Calculated properties

Q: What does DFT (PBEsol) give for NiPt<sub>8</sub> (I4/mmm, No. 139) (remark: without LO-TO splitting)?
A: The highest zone-center phonon frequency is 189 cm-1.

Q: What does PET-OMat-S (machine-learned potential) give for MoTi<sub>2</sub>Ge<sub>2</sub>Si<sub>4</sub> (C222, No. 21) (remark: without LO-TO splitting)?
A: The highest zone-center phonon frequency is 390 cm-1.

Q: What does MACE-MPA-0 (machine-learned potential) give for Sn<sub>2</sub>Pb<sub>3</sub>SSe<sub>4</sub> (I4/mmm, No. 139) (remark: without LO-TO splitting)?
A: The highest zone-center phonon frequency is 178 cm-1.

Q: What does SevenNet-0+D3(BJ) (machine-learned potential) give for LaFI<sub>2</sub> (P6<sub>3</sub>/mmc, No. 194) (remark: without LO-TO splitting)?
A: The highest zone-center phonon frequency is 205 cm-1.

Task: estimate the DFT (PBEsol) result for LaYBi2 (R-3m) (remark: without LO-TO splitting).
Answer: highest zone-center phonon frequency 158 cm-1

Task: estimate the DFT (PBEsol) result for SrMnF6 (R-3m) (remark: without LO-TO splitting).
Answer: highest zone-center phonon frequency 615 cm-1

Task: estimate the MACE-MPA-0 (machine-learned potential) result for Fe2Pd8Ag (C2/m) (remark: without LO-TO splitting).
Answer: highest zone-center phonon frequency 203 cm-1

Q: What does EAM (force field) give for CuNi<sub>8</sub>Co<sub>4</sub> (C2/m, No. 12) (remark: without LO-TO splitting)?
A: The highest zone-center phonon frequency is 310 cm-1.

Task: estimate the DFT (PBEsol) result for Zn<sub>6</sub>Ni<sub>5</sub>Ir (Cmmm, No. 65) (remark: without LO-TO splitting).
Answer: highest zone-center phonon frequency 277 cm-1

Task: estimate the PET-MAD-S 1.6 (machine-learned potential) result for Sn<sub>3</sub>Mg<sub>6</sub>Sr<sub>2</sub> (P-62m, No. 189) (remark: without LO-TO splitting).
Answer: highest zone-center phonon frequency 285 cm-1

Q: What does EAM (force field) give for Cu<sub>4</sub>Ni<sub>5</sub>Co (P4/mmm, No. 123) (remark: without LO-TO splitting)?
A: The highest zone-center phonon frequency is 307 cm-1.

Task: estimate the DFT (PBEsol) result for AlRuZr (Cmcm, No. 63) (remark: without LO-TO splitting).
Answer: highest zone-center phonon frequency 422 cm-1

Q: What does EAM (force field) give for Cu<sub>3</sub>AuPd<sub>2</sub> (P4/mmm, No. 123) (remark: without LO-TO splitting)?
A: The highest zone-center phonon frequency is 208 cm-1.

Q: What does DFT (PBEsol) give for MgIrGe (P4/nmm) (remark: without LO-TO splitting)?
A: The highest zone-center phonon frequency is 311 cm-1.

Q: What does DFT (PBEsol) give for LiScIrSb (F-43m) (remark: without LO-TO splitting)?
A: The highest zone-center phonon frequency is 372 cm-1.

Q: What does SevenNet-l3i5 (machine-learned potential) give for Ag<sub>4</sub>TiSc (P4/mmm, No. 123) (remark: without LO-TO splitting)?
A: The highest zone-center phonon frequency is 186 cm-1.